Calculations on the (11-20) surface of BaNi3 in R-3m (8.1 Å film) with r²SCAN+rVV10 (remark: doubtful: the cells may be in different spin or electronic states, so their differences needn't come from the stated change) yield a surface energy per unit area of 1.5 J/m^2.
Calculations on the Sr4SSe3 (110) surface in P2/c, monoclinic (t_film = 11.0 Å) with PET-OMat-S (machine-learned potential) yield a surface energy per unit area of 0.5 J/m^2.
With LDA, we obtain for the (11-20) surface of CoAu3Al6 in P3m1 (6.3 Å film) (remark: doubtful: it includes the strain energy of another functional's geometry) a surface energy per unit area of 1.3 J/m^2.
Calculations on the InNi2Zr2 (110) surface in Cmmm, orthorhombic (t_film = 15.0 Å) with r²SCAN yield a surface energy per unit area of 2.0 J/m^2.
With r²SCAN+D3(BJ)-ATM, we obtain for the Ti3Se (010) surface in Cmcm, orthorhombic (t_film = 9.4 Å) a surface energy per unit area of 2.4 J/m^2.
Calculations on the (100) surface of Mg3Hf2TaN6 in C2/m (19.9 Å film) with HSE (remark: doubtful: it includes the strain energy of another functional's geometry) yield a surface energy per unit area of 1.3 J/m^2.
Calculations on the MoTa5 (100) surface in C2/m, monoclinic (t_film = 14.7 Å) with HSE (remark: doubtful: it includes the strain energy of another functional's geometry) yield a surface energy per unit area of 2.6 J/m^2.
Calculations on the Rh5V (010) surface in Cmmm, orthorhombic (t_film = 5.6 Å) with HSE (remark: doubtful: it includes the strain energy of another functional's geometry) yield a surface energy per unit area of 2.3 J/m^2.
Calculations on the In5Sr (10-10) surface in P6/mmm, hexagonal (t_film = 13.4 Å) with r²SCAN+rVV10 yield a surface energy per unit area of 0.8 J/m^2.
With r²SCAN+SOC, we obtain for the Zn2PdBa (110) surface in Cmcm, orthorhombic (t_film = 11.8 Å) (remark: doubtful: it includes the strain energy of another functional's geometry) a surface energy per unit area of 0.8 J/m^2.
Calculations on the Ni5Sc4Ca (110) surface in P4/mmm, tetragonal (t_film = 9.0 Å) with SevenNet-0 (machine-learned potential) yield a surface energy per unit area of 0.9 J/m^2.
With r²SCAN, we obtain for the EuH2 (010) surface in Pnma, orthorhombic (t_film = 7.3 Å) (remark: doubtful: it includes the strain energy of another functional's geometry) a surface energy per unit area of 0.8 J/m^2.
Calculations on the Au8Cr (110) surface in I4/mmm, tetragonal (t_film = 12.2 Å) with GGA-PBEsol yield a surface energy per unit area of 1.1 J/m^2.
Calculations on the TiCuGe (010) surface in Pnma, orthorhombic (t_film = 3.8 Å) with r²SCAN yield a surface energy per unit area of 1.7 J/m^2.
With LDA, we obtain for the In2IrSr (001) surface in Cmcm, orthorhombic (t_film = 8.0 Å) (remark: doubtful: it includes the strain energy of another functional's geometry) a surface energy per unit area of 1.2 J/m^2.
With MS-PBEl, we obtain for the (11-20) surface of YbAl2Si2 in P-3m1 (16.5 Å film) (remark: doubtful: it includes the strain energy of another functional's geometry) a surface energy per unit area of 1.0 J/m^2.
Calculations on the Al5Ru6P (001) surface in Immm, orthorhombic (t_film = 6.3 Å) with GGA-PBEsol yield a surface energy per unit area of 2.5 J/m^2.
With HSE, we obtain for the Zn8Cu (110) surface in I4/mmm, tetragonal (t_film = 11.4 Å) (remark: doubtful: it includes the strain energy of another functional's geometry) a surface energy per unit area of 1.0 J/m^2.
With MACE-MPA-0 (machine-learned potential), we obtain for the (10-10) surface of PdNiGe in P-62m (16.1 Å film) a surface energy per unit area of 1.4 J/m^2.
Calculations on the Al3InAs2Sb2 (11-20) surface in R3m, rhombohedral (t_film = 4.3 Å) with LDA (remark: doubtful: it includes the strain energy of another functional's geometry) yield a surface energy per unit area of 0.6 J/m^2.
Calculations on the orthorhombic perovskite NbSrO3 (100) surface (t_film = 5.7 Å) with HSE (remark: doubtful: it includes the strain energy of another functional's geometry) yield a surface energy per unit area of 1.2 J/m^2.
With PET-MAD-S 1.6 (machine-learned potential), we obtain for the wurtzite BP (10-10) surface (t_film = 11.0 Å) a surface energy per unit area of 1.7 J/m^2.
With EAM (force field), we obtain for the Al2Ni2CoTi (010) surface in Cmmm, orthorhombic (t_film = 6.2 Å) a surface energy per unit area of 1.2 J/m^2.
Calculations on the CaBaO2 (010) surface in Pnma, orthorhombic (t_film = 3.7 Å) with HSE yield a surface energy per unit area of 0.5 J/m^2.
Calculations on the Al3Cu (11-20) surface in R-3m, rhombohedral (t_film = 4.2 Å) with MACE-MPA-0 (machine-learned potential) yield a surface energy per unit area of 1.0 J/m^2.
Calculations on the Ni5Fe (010) surface in Cmmm, orthorhombic (t_film = 20.8 Å) with MEAM (force field) yield a surface energy per unit area of 2.0 J/m^2.
Calculations on the HgS (100) surface in Pmn21, orthorhombic (t_film = 3.8 Å) with r²SCAN yield a surface energy per unit area of 0.1 J/m^2.
Calculations on the Cu2NiPd (11-20) surface in R-3m, rhombohedral (t_film = 7.8 Å) with LDA (remark: doubtful: it includes the strain energy of another functional's geometry) yield a surface energy per unit area of 2.2 J/m^2.
With PET-MAD-S 1.6 (machine-learned potential), we obtain for the (010) surface of TaNb2 in Cmmm (20.8 Å film) a surface energy per unit area of 2.4 J/m^2.
With optB88-vdW, we obtain for the (110) surface of NiMoO4 in Cmcm (14.1 Å film) (remark: doubtful: it includes the strain energy of another functional's geometry) a surface energy per unit area of 2.3 J/m^2.
Calculations on the W5Ta (100) surface in C2/m, monoclinic (t_film = 9.5 Å) with PET-MAD-S 1.6 (machine-learned potential) yield a surface energy per unit area of 4.2 J/m^2.
Calculations on the (110) surface of Pb2SSe in I41/amd (6.4 Å film) with LAK (remark: doubtful: it includes the strain energy of another functional's geometry) yield a surface energy per unit area of 0.6 J/m^2.